First-principles data

## cubic rocksalt (B1) ZnS with 8.33% magnesium substitution on the cation sublattice, zero pressure, one Zn₄₄Mg₄S₄₈ SQS
HSE06 on r2SCAN+rVV10 geometries results
remark: not checked against measurements
VBO vs. wurtzite phase, anion-site alignment: 0.15 eV
CBM offset from the wurtzite phase with alignment at the anions: -2.13 eV

## AlN with dual cation substitution by Ga (8.33%) and Y (8.33%) in the layered-hexagonal (h-BN-type) phase, layers held planar, zero pressure, one Al₄₀Ga₄Y₄N₄₈ SQS
HSE06 on r2SCAN+rVV10 geometries results
remark: not checked against measurements
VBO vs. wurtzite phase, anion-site alignment: 0.93 eV
CBM offset from the wurtzite phase with alignment at the anions: 0.16 eV

## cubic rocksalt (B1) AlN with strontium and silicon substituting 4.17% and 4.17% of the cations, respectively, zero pressure, one Al₄₄Sr₂Si₂N₄₈ SQS
HSE06 on r2SCAN+rVV10 geometries results
remark: not checked against measurements
VBO vs. wurtzite phase, anion-site alignment: 0.41 eV
CBM offset from the wurtzite phase with alignment at the anions: 0.59 eV

## h-BN-like ZnO with 16.7% Mn substitution on the cation sublattice, layers constrained to be planar, zero pressure, one Zn₄₀Mn₈O₄₈ SQS
HSE06 on r2SCAN+rVV10 geometries results
remark: not checked against measurements
VBO vs. wurtzite phase, anion-site alignment: 0.52 eV
CBM offset from the wurtzite phase with alignment at the anions: 0.07 eV

## rock salt ZnO with Ge on 4.17% of the cation sites and compensating vacancies on 4.17% of the cation sites, stress-free, one quasi-random Zn44Ge2O48 cell
HSE06 on r2SCAN+rVV10 geometries results
remark: not checked against measurements
VBO vs. wurtzite phase, anion-site alignment: -0.25 eV
CBM offset from the wurtzite phase with alignment at the anions: 0.27 eV

## zinc blende Al₀.₆₇Sc₀.₃₃N with As on 2.08% of the anion sites, zero pressure, one Al₃₂Sc₁₆N₄₇As SQS
HSE06 on r2SCAN+rVV10 geometries results
remark: not checked against measurements
VBO vs. wurtzite phase, anion-site alignment: -0.03 eV
CBM offset from the wurtzite phase with alignment at the anions: -0.65 eV

## zb-ZnO with 8.33% of the cations replaced by Na and 4.17% of the O sites left vacant for charge compensation, zero pressure, one Zn₄₄Na₄O₄₆ SQS
HSE06 on r2SCAN+rVV10 geometries results
remark: not checked against measurements
VBO vs. wurtzite phase, anion-site alignment: -0.04 eV
CBM offset from the wurtzite phase with alignment at the anions: -0.06 eV